Within GLLB-SC, CGeSi2 [I-42d] (-1% biaxial strain parallel to (001)) (remark: doubtful) is found to have a hole mass (harmonic mean over directions) of 0.634 m_e.
Within WC, AgAlCu2 [P-3m1] (at the lattice parameters of NiAgCu2) (remark: doubtful) is found to have a density of states within about 0.2 eV of the Fermi level of 0.288 states/eV per atom.
Within DFT (r2SCAN), C3Hf2Ti [I4/mmm] is found to have a density of states within about 0.2 eV of the Fermi level of 0.121 states/eV per atom.
Within DFT (PBE), CMo2N2Nb [P-6m2] (remark: doubtful: it includes the strain energy of another functional's geometry) is found to have an energy of formation of -0.61 eV per atom.